Calculated properties

Ta$_2$Nb$_2$CuAgAl$_{10}$ (I4/mmm), (001)-plane biaxial strain: +2% by PET-MAD-S 1.6 (machine-learned potential) => energy relative to the unstrained cell 11.43 meV/atom, mean in-plane stress, positive in tension 5.641 GPa